Computed values

Task: estimate the DFT-r2SCAN result for Mg2Pb2Se3Te (space group P1).
Answer: length of lattice vector a 4.171 Å, lattice parameter b 7.239 Å and unit-cell edge length c 7.593 Å

Q: What does DFT (LDA) give for CaPt2 (space group P63/mmc)?
A: The density of states within about 0.4 eV of the Fermi energy is 0.562 states/eV per atom.

Q: What does DFT-r2SCAN give for the neutral V_Cu defect (9-fold site) in Hf3Cu4Si2 (space group P-62m) (27-atom supercell, referenced to the pure elements)?
A: The E_form is 0.98 eV.

Task: estimate the DFT-HSE06 result for a neutral He interstitial in Lu2Si2O7 (space group P21/c) (44-atom cell).
Answer: largest displacement magnitude among host-lattice atoms 0.161 Å

Q: What does HISS give for the (100) surface of Ir2Ni8Zn (space group C2/m) (12.2 Å thick)?
A: The computed energy gap is 0.00 eV.

Task: estimate the DFT-HSE06 result for the Bi_As defect in YZrAs (space group P4/nmm) (1 in every 8 substituted).
Answer: density of states within about 0.4 eV of the Fermi energy 0.609 states/eV per atom

Task: estimate the r2SCAN+rVV10 result for CaAl2Si2 (space group P63/mmc).
Answer: density of states within about 0.4 eV of the Fermi energy 0.155 states/eV per atom

Task: estimate the PBEsol+DMFT result for the Sr_La defect in LiLa2FeO6 (space group R-3) (1 in every 8 substituted) (remark: not the ground state).
Answer: max. long-lived d moment (PM state) 2.782 Bohr magnetons and maximum short-time (τ = 0) d-shell moment 3.063 Bohr magnetons